Computed values

HSE06 gives indium on the hafnium site in polar orthorhombic HfO2 (Pca21) (charge 0, spin 1/2, about C1 symmetry, nucleus: Hf with 7 O at 2.09 to 2.24 Å, 3.54 Å from the atom with the most spin) (remark: a lower, rearranged state exists; the electron may be partly the host's own) a Voronoi spin population of the atom of -0.005 electrons and a N_d↑ − N_d↓ in the atom's PAW sphere of -0.005 electrons. DD-r2SCAN predicts that Li on Ga's site next to interstitial F in wurtzite GaN (P63mc) (net spin 0 μB at charge -1 and 1 μB at charge -2) (remark: a lower electronic state was found; such values missed their lab check) has an E_rel (q = -1, from the q = -2 geometry) of 2.05 eV. HISS gives H_O in a-SnZnO (Sn:Zn = 1:2) (averaged over sites) (remark: a learned potential made the glass; not checked against measurements) a lowest E_b, metal-bound H → OH, single hop, charge +1 of 1.22 eV and a minimum single-hop migration barrier of H among metal sites, q = +1 of 1.88 eV. HSE06-D3(BJ)//r2SCAN+rVV10 gives the reaction Al(NH2)2* + F* + NH3(g) → Al(NH2)3* + HF(g) at a top Al atom (originally bonded to 3 O and 3 F) on fluorinated α-phase Al2O3(0001) with 15.3 F per square nanometre (1.37 nm² supercell) (remark: not checked against measurements; a state may be metastable) a reaction energy of ligand uptake of 0.88 eV. r2SCAN predicts that the 13 O atoms (those within 4 Å of the defect) at an O vacancy (charge +2; the missing O was bonded to 2 In and 2 Zn; nearest metals Zn at 2.3 Å, Zn at 2.4 Å, In at 2.4 Å, In at 2.7 Å and Zn at 2.9 Å) in a-In-Zn-O (cation ratio In:Zn = 1:5) (remark: not checked against measurements; a learned potential made the glass; without the cell's charged background, about 0.2 eV higher per unit of positive charge) has a mean initial-state O 1s core-level shift (CLS) in binding energy vs. the same atoms without the defect of 0.30 eV. LAK ΔSCF on r2SCAN geometries gives a random atom in amorphous InGaZnO4 (cooled at 3 K/ps) (defect-free) (remark: not checked against measurements; a learned potential made the glass) a Ga 2p XPS binding-energy shift from the element's mean in the defect-free film (16-site average) of -0.07 eV, a Ga 2p chemical shift with respect to the average Ga 2p binding energy in the defect-free film, lowest of 16 sites of -0.54 eV, a maximum ΔE_B(Ga 2p) over 16 sites, referenced to the mean for Ga in the defect-free film of 0.41 eV, a site-to-site variation (1σ) in the Ga 2p core-level shift across 16 sites of 0.25 eV and a mean Ga 2p binding energy of the 13 sites bound to 4 O minus that of all Ga atoms in the defect-free film of -0.11 eV. r2SCAN+rVV10 gives the band of the wag of NH2 bonded to N and Rh (mixed with the bend of NH bonded to N and two Rh; one mode per cell) at the reacting site after the step N2H4 → NHNH2* + H* (N2H4 dissociates at a bond to H) on uncovered (111) face of rhodium (1.0 nm² surface cell) (remark: the product may have lower forms) a participation of the named motion in the band of 70 %. HSE06-D3(BJ)//r2SCAN+rVV10 predicts that the reaction Ca(NMe2)* + F* → Ca vacancy + CaF(NMe2)(g) at a top Ca atom (originally bonded to 7 F) on (111) surface of CaF2 (1.52 nm² supercell) (remark: not checked against measurements) has an energy to desorb the etch product of 5.99 eV. dielectric-dependent range-separated hybrid r2SCAN gives a single F atom adsorbed on free-standing monolayer 2H-WS2 under −2% biaxial strain (remark: such values missed their lab check) a (+/0) CTL above the VBM of 0.75 eV, a (+/0) CTL below the CBM of 2.38 eV, an absolute (+1/0) transition level (vacuum level = 0) of -5.61 eV, a (0/-) CTL above the VBM of 1.49 eV, a (0/-) CTL below the CBM of 1.64 eV and an absolute (0/-1) transition level (vacuum level = 0) of -4.87 eV. optB86b-vdW on r2SCAN geometries predicts that La migration by the vacancy mechanism in RhAl (Pm-3m) (on Al's site, paired with a vacancy of Al) (remark: not checked against measurements; an upper bound; activation energies built on it missed their lab check) has a migration energy for three-dimensional diffusion of 1.95 eV and an energy of the highest solute–vacancy exchange transition state above the lowest-energy solute–vacancy pair of 0.22 eV. TASK on r2SCAN+rVV10 geometries gives a ferroelectric o-phase (Pca21) HfO2 (001) layer between two grounded Ti-terminated TiN (111) contacts (8 cation planes thick, rock-salt TiN strained to fit the film, abrupt single-domain model, polarization counted from cubic fluorite, with 1/2 O removed and 1/2 F added for each outermost cation at its top interface) (remark: not checked against measurements; such voltages were far off in lab checks, mostly with the wrong sign) a built-in potential at zero displacement field (top minus bottom electron barrier) of -0.07 V. HSE06 predicts that a Ga dangling bond (backed by three N) with the Ga replaced by Ge, near the interface of SiO2 on the polar faces of Al0.25Ga0.75N (interface 1: metal-face Al0.25Ga0.75N(0001)/SiO2, 0.6 Å into Al0.25Ga0.75N) (remark: one site in one model) has a net spin magnetic moment in charge state +2 of 0.00 μ_B, a length of the shortest bond formed by the Ge atom, with N, charge state +2 of 1.805 angstrom and an IAO atomic charge of Ge for the defect in charge state +2 of 1.34 e.